| Crystal | System | Method | Remark | Result |
|---|---|---|---|---|
| Mg at the Σ3 (112)[1-10] twin (coherent, symmetric tilt) in bcc W | substituting for W, 2.71 solute atoms per nm² | r2SCAN | - | shortest magnesium-tungsten distance 2.73 angstrom; net Bader charge of the Mg solute atom 1.58 e; Δδn (normal expansion, relative to clean GB) 0.00 angstrom |
| clean Rh(111) single-crystal surface | ordered monolayer of the thiol C11H24S (R-SH → RS* + ½ H2, R = undecyl), 4.6 molecules per nm², 2 per cell | optB88-vdW on rev-vdW-DF2 geometries | not checked against measurements | per-molecule reaction energy ΔEr (from the uncoated surface and gaseous reactant, ΔEr < 0 favorable) -3.14 eV |